| formula | space group | system | method | remark | ΔE_sub [eV] |
|---|---|---|---|---|---|
| Al2PAs | R3m | Ge substituting for Al (next to 3 As and 1 P), under +0.5% of biaxial strain in the (0001) plane ({111} on the underlying cubic axes), 1 in 14 | MS2 | doubtful: it includes the strain energy of another functional's geometry | 2.22 |
| rhombohedral Al2InScS6 | R3, no. 146 | germanium on the aluminum site (GeAl) (site 1 of 2), 1/8 substitution | DFT-PBEsol | doubtful | 2.45 |
| hexagonal Au5Ba | P6/mmm, no. 191 | strontium on the barium site (SrBa), 1/6 substitution | MACE-MPA-0 (machine-learned potential) | - | -0.08 |
| trigonal Ta3Ti3C4Si2 | P3m1, no. 156 | vanadium on the tantalum site (site 3 of 3), 1/12 substitution | DFT-PBE | - | 0.60 |
| Zr2TiN3 | P-3m1 | Hf substituting for Zr, 1 in 8 | PBE+rVV10L | doubtful: it includes the strain energy of another functional's geometry | -0.08 |
| rhombohedral ordered Sn0.25Si0.75 | R3, no. 146 | arsenic on the tin site (AsSn) (site 3 of 3), 1/6 substitution | DFT-PBE | - | 0.12 |
| rhombohedral ordered Sc0.6Al0.4N | R-3m, no. 166 | zinc on the aluminum site (ZnAl), 1/8 substitution | DFT-PBEsol | - | 3.99 |
| monoclinic Al6NbTi | C2/m, no. 12 | gallium on the aluminum site (GaAl) (next to 8 Al, 1 Nb and 3 Ti), 1/18 substitution | DFT-PBE | doubtful: it includes the strain energy of another functional's geometry | 0.11 |